DFT results

crystal	symmetry	method	modulus of the titanium nuclear quadrupole coupling e²Qq/h [MHz]	maximum titanium nuclear quadrupole resonance (NQR) frequency [MHz]	electric field gradient (EFG) Vzz at oxygen nuclei [×10²¹ V/m²]	EFG asymmetry parameter η at the O site	modulus of the oxygen nuclear quadrupole coupling e²Qq/h [MHz]	maximum oxygen nuclear quadrupole resonance (NQR) frequency [MHz]
Cu3Ti4O12	Im-3, cubic	r²SCAN	5.36	1.15	7.61	0.65	4.71	1.32